Computed values

transition-state theory on rev-vdW-DF2//r2SCAN+rVV10 gives the etch step *HfF5 + HCl(g) → *HfF5-Cl + H (on 1 O) (HCl splitting its H-Cl bond) on amorphous HfO2 with 6.7 F/nm² (at a site where one Hf atom starts bonded to F at 1.89, F at 2.06, F at 2.09, F at 2.15, F at 2.16, O at 1.96 Å, 1.19 nm² cell) (remark: not checked against measurements; one patch of a glass that a learned potential made; one site of one small amorphous model; the surface is metastable, as it has a lower form) a log10 of the rate of crossing the barrier in s⁻¹ (from the gas at 1 Torr, per free site, 25 °C) of 2.1, a log10 of the rate of crossing the barrier in s⁻¹ (from the gas at 1 Torr, per free site, 250 °C) of 2.2, a log10 of the rate of crossing the barrier in s⁻¹ (from the gas at 1 Torr, per free site, 600 °C) of 2.3, a log10 of the rate constant of crossing the barrier in s⁻¹ (from the adsorbed state, 25 °C) of 6.7, a log10 of the rate constant of crossing the barrier in s⁻¹ (from the adsorbed state, 250 °C) of 8.7 and a log10 of the rate constant of crossing the barrier in s⁻¹ (from the adsorbed state, 600 °C) of 9.8.
r²SCAN gives O bound to the Si vacancy in orthorhombic iridium monosilicide (IrSi) [No. 62] (O coordinated by 2 Si and 1 Ir, vacancy formation energy included, O from H2O releasing H2, removed Si referenced to elemental Si) (remark: not checked against measurements) a solution energy (without zero-point energy) of 4.88 eV and a solution energy (with zero-point energy) of 4.65 eV.
PBEsol gives ZrO2 in the polar orthorhombic Pca2_1 structure with Ce replacing 6.25% of the cations, the dopants filling adjacent (001) cation planes of the polar phase in turn (unclamped Zr30Ce2O64 supercell, homogeneous polarization inversion via centrosymmetric Pbcm, O shifting across the cation planes) (remark: not checked against measurements) a switching barrier of 132.7 meV per formula unit, an energy of the reversed state relative to the start, with the dopants left in place of -0.1 meV per formula unit and a spontaneous polarization (half the charge switched along c) of 68.3 μC/cm².
DD-PBE0 on HSE06 geometries gives a substitutional C impurity at the Al site (C_Al) in alpha-alumina (charge +3, spin 1, about C1 symmetry, nucleus: O with 3 Al at 1.88 to 2.00 Å, with the most spin, mean of 2 alike) an isotropic ¹⁷O hyperfine coupling a of -29.4 MHz, an axial ¹⁷O hyperfine coupling b (A∥ = a + 2b) of -61.4 MHz, a quadrupole coupling eQVzz/h of ¹⁷O of -12.8 MHz and a net spin on the atom (in its Voronoi cell) of 0.793 electrons.
HSE06 on r2SCAN+rVV10 geometries predicts that Sc/Ta co-substituted Pca2₁ ZrO2 (Sc on 6.25% of cation sites, Ta on 6.25% of cation sites) (zero stress, one Zr28Sc2Ta2O64 SQS supercell, coherent switching path through the t-phase) has a computed band gap (at the transition state) of 5.48 eV.
detailed balance with unit sticking on optB88-vdW//rev-vdW-DF2 predicts that MoCl5 adsorbed on Mo(111) (remark: the same calculation in rev-vdW-DF2 missed its lab check on binding energies; some starts fell apart, so it may be short-lived) has a log10 of the desorption rate constant in s⁻¹ (200 °C) of -53.8, a log10 of the desorption rate constant in s⁻¹ (300 °C) of -41.3 and a log10 of the desorption rate constant in s⁻¹ (400 °C) of -32.5.
r2SCAN molecular dynamics predicts that the recoil ejection of F from the surface of initially bare TiN(100), then modified (N replaced by 3 F: 2.8 per nm²) (PKA: outermost F with 2 F–Ti bonds to the surface, direction: outward normal, cell: 0.71 nm², temperature: 0 K) (remark: not checked against measurements; the fragment may still share charge with the slab where its flight was stopped) has a threshold recoil energy of 9.34 eV and a ratio of the threshold recoil energy to the frozen-atom removal energy of 1.38.
transition-state theory with Eckart tunneling on ωB97M-V//ωB97X-D3(BJ) predicts that the gas-phase reaction Si(CH3)2(N(CH3)2)2 + Si(OH)(CH3)(OSiH3)2 → Si(CH3)(OSiH3)2(OSi(CH3)2(N(CH3)2)) + HN(CH3)2 (second reactant: a molecular model of a silanol beside a methyl; surface modeled: a low-k organosilicate) (remark: not checked against measurements; part of the path wasn't followed, so the barrier may be higher) has a log10 of the reaction probability per collision (100 °C, high-pressure limit) of -12.5, a log10 of the reaction probability per collision (200 °C, high-pressure limit) of -11.7, a log10 of the reaction probability per collision (300 °C, high-pressure limit) of -11.1 and a log10 of the reaction probability per collision (400 °C, high-pressure limit) of -10.7.
HSE06 (relaxed in HSE06) predicts that self-trapped holes (a peroxide at charge +2) in amorphous In-Ga-Zn oxide (In:Ga:Zn = 1:2:1) (on atoms within a few Å of an O site at the top of the valence band, originally bonded to Zn at 1.89 Å, Zn at 1.92 Å, Zn at 1.94 Å) (remark: a learned potential made the glass; not checked against measurements, and a related check on crystals missed; one site in one model; includes a lasting rearrangement of the glass) has an effective correlation energy U of -0.66 eV.
transition-state theory on rev-vdW-DF2//r2SCAN+rVV10 predicts that (3-aminopropyl)triethoxysilane adsorbed on SiOCH, modeled as methylated amorphous SiO2 with 2.8 Si-CH3 and 1.4 OH per nm² (in-plane cell area 1.45 nm²) (remark: not checked against measurements; one patch of a glass that a learned potential made; the slab may have a lower form) has a Arrhenius activation energy of molecular desorption (250 °C) of 1.16 eV, a log10 of the rate constant of molecular desorption in s⁻¹ (150 °C) of 7.1, a log10 of the rate constant of molecular desorption in s⁻¹ (250 °C) of 9.7, a log10 of the rate constant of molecular desorption in s⁻¹ (350 °C) of 11.5 and a log10 of the rate constant of molecular desorption in s⁻¹ (450 °C) of 12.8.
optB88-vdW//rev-vdW-DF2 gives the reaction Rh(CH3C(O)CHC(CH2)O)(acac)2* → Rh(acac)2* + CH3C(O)CHC(CH2)O* on Rh(111) precovered with 15.9 Si per nm² (1.57 nm² cell, acac: acetylacetonate) (remark: the same calculation in rev-vdW-DF2 missed its lab check on clean surfaces' barriers; the saddle has no imaginary mode on a rigid slab; the saddle is mainly another motion than the bond's breaking; it binds differently on the clean surface; the clean surface's cell may differ in width) an energy of the transition state less that on the clean surface, both relative to the gas of 0.03 eV.
r2SCAN (VASP) predicts that Bi substituting for Sb at the (110) antiphase boundary in cubic gallium antimonide (GaSb) [No. 216] (q = 0) has a relaxation volume (far from the fault) of 5.3 Å³.
LAK on r2SCAN geometries gives an O atom (bonded to 2 In and 2 Zn; 3.45 Å from the defect) at an O vacancy (charge 0; the missing O was bonded to 2 In, 1 Ga and 1 Zn; nearest metals Zn at 1.7 Å, Ga at 1.7 Å, In at 2.6 Å, In at 3.0 Å and In at 3.7 Å) in amorphous In-Ga-Zn oxide (In:Ga:Zn = 3:2:1) (remark: such values missed their lab check; a learned potential made the glass; the sign means little, as η is near 1) a quadrupole coupling C_Q of ¹⁷O of -1.72 MHz.
transition-state theory on RPBE with rev-vdW-DF2's prefactor predicts that one Sb adatom on pristine θ-TaN(0001) with Ta termination (remark: the same calculation in r2SCAN+rVV10 missed its lab check on barriers) has a rate per path of hopping in the easiest direction (25 °C) of 31000 s⁻¹, a rate per path of hopping in the easiest direction (100 °C) of 1.2e+06 s⁻¹, a rate per path of hopping in the easiest direction (250 °C) of 7.4e+07 s⁻¹ and a rate per path of hopping in the easiest direction (400 °C) of 7.4e+08 s⁻¹.
transition-state theory on optB88-vdW//r2SCAN+rVV10 predicts that the reaction [C2F3O2]* + Ru(EtCp)2 → EtCp* + [C2F3O2]Ru(EtCp) (Ru(EtCp)2 = bis(ethylcyclopentadienyl)ruthenium) at a full inhibitor layer of CF3COOH (bound by CF3COOH + NH2* → C2O2F3* + NH3; 3.4 per nm²) on a-Si3N4 with an areal density of 4.3 per nm² for NH2 and 4.3 per nm² for NH (in-plane cell area 1.16 nm², pressure of the gas 10 Pa) (remark: not checked against measurements; a structure isn't fully relaxed; from a constrained structure, not a true saddle; its edge-sharing tetrahedra may be unusually reactive; one patch of a glass that a learned potential made; other bonds change too; the slab has a lower form; with estimated vibrations) has a log10 of the rate constant of the reaction from the adsorbed state in s⁻¹ (250 °C) of -40.7.
transition-state theory on rev-vdW-DF2//r2SCAN+rVV10 predicts that the reaction [C4H9S]* + TaCl5 → Cl* + [C4H9S]TaCl4 at a full inhibitor layer of butanethiol (bound by BuSH → C4H9S* + ½ H2; 6.1 per nm²) on Cu(111) (clean surface) (in-plane cell area 1.48 nm², pressure of the gas 10 Pa) (remark: not checked against measurements; from a constrained structure, not a true saddle; the top may be a constrained point on the way into the layer; with estimated vibrations) has a Arrhenius activation energy of the reaction from the adsorbed state (400 °C) of 4.71 eV, a log10 of the rate constant of the reaction from the adsorbed state in s⁻¹ (400 °C) of -22.5 and a log10 of the reaction probability per collision (400 °C) of -36.7.
ωB97M-V/SMD//B3LYP-D4 gives the oxidation of the Si–Si bond in the silicon cluster model Si(SiH3)2(OH)–SiH3 by aqueous peracetic acid (3 more waters included explicitly, 1 mol dm⁻³ etchant, oxidation proceeds stepwise) (remark: this method missed its lab check) a Gibbs energy of the reactant complex relative to the separated reactants (25 °C) of 21.7 kJ/mol, a Gibbs energy of the first transition state relative to the separated reactants (Si-O forms, 25 °C) of 86.4 kJ/mol, a Gibbs energy of the intermediate relative to the separated reactants (adduct, 25 °C) of 78.0 kJ/mol, a Gibbs energy of the second transition state relative to the separated reactants (Si-O forms, Si-Si breaks and O-O breaks, 25 °C) of 87.3 kJ/mol and a Gibbs energy of the product complex relative to the separated reactants (25 °C) of -505.3 kJ/mol.
r2SCAN on HSE06 geometries predicts that a substitutional Fe impurity at the In site (Fe_In) in bixbyite indium oxide [No. 206] (charge +2, spin 3/2, on the In site with 6 O at a mean 2.18 Å, about S6 symmetry, nucleus: Fe with 6 O at 1.91 Å, part of the defect and with the most spin) (remark: transition-metal guests' couplings missed their lab check; the orbital term is left out, and may be large) has an isotropic ⁵⁷Fe hyperfine coupling a of -11.9 MHz and an axial ⁵⁷Fe hyperfine coupling b (A∥ = a + 2b) of 0.46 MHz.
r²SCAN predicts that a Ga vacancy near the interface of Al2O3 on GaN(0001) (4.2 Å inside GaN from its N-polar (000-1) interface with Al2O3 (interface 2), bonded to 4 N) (remark: one site in one model; one charge is only metastable; the defect moves or rebonds away from this site; includes a wider rearrangement of the stack; not converged with the cell's size; an unsure charge correction; the same calculation in HSE06 missed its lab check) has a transition level above valence band of GaN (+4/+3) of -0.32 eV.
r2SCAN+rVV10 predicts that wurtzite AlN with 25% B on the cation sublattice, the B atoms filling neighboring basal planes in turn (σ = 0, Al36B12N48 supercell, monodomain) (remark: not checked against measurements) has a piezoelectric constant e33 of 1.36 C/m², a piezoelectric constant e31 of -0.43 C/m², a piezoelectric constant e15 of -0.38 C/m² and a piezoelectric constant e31,f of a clamped film of -0.81 C/m².
r²SCAN predicts that an O atom (bonded to 3 In and 1 Zn; 3.71 Å from the defect) at interstitial H (charge -1; as H on metal; nearest metals In at 1.8 Å, In at 2.1 Å, Zn at 2.5 Å, Ga at 2.5 Å and Zn at 3.2 Å) in amorphous In-Ga-Zn oxide (In:Ga:Zn = 4:2:3) (remark: not checked against measurements; a learned potential made the glass; usually not the lowest form at this charge; without the cell's charged background, about 0.2 eV higher per unit of positive charge; with the core hole its sign may differ) has an initial-state O 1s binding-energy shift (relative to its element's mean in the defect-free film) of -0.26 eV and an initial-state O 1s binding-energy shift (relative to the same atom without the defect) of -0.05 eV.
HSE06 on r2SCAN geometries gives an O atom (bonded to 1 In and 3 Zn at 1.92 to 2.21 Å) in a-In-Zn-O (cation ratio In:Zn = 1:1) (pristine, quenched model 4) (remark: such values missed their lab check; a learned potential made the glass) a quadrupole coupling C_Q of ¹⁷O of 2.82 MHz.
r2SCAN+rVV10 gives Si-doped Pca21 HfO2, 6.25% of cation sites, with (010)-layered dopants occupying adjacent cation planes in sequence (Hf30Si2O64 supercell, cell shape and volume relaxed to zero stress) a mean Born effective charge of Si of 4.19 e, a mean Born effective charge of Hf of 5.19 e and a mean Born effective charge of O of -2.56 e.
PBEsol gives Y/Ta co-substituted Pca2₁ HfO2 (Y on 6.25% of cation sites, Ta on 6.25% of cation sites) (ε_biax = 0%, (001) film, one Hf28Y2Ta2O64 SQS, monodomain, axes: 1 long, 3 along P (P = 0 in fluorite)) (remark: not checked against measurements) an elastic constant C44 of 89 GPa, an elastic constant C55 of 89 GPa and an elastic constant C66 of 129 GPa.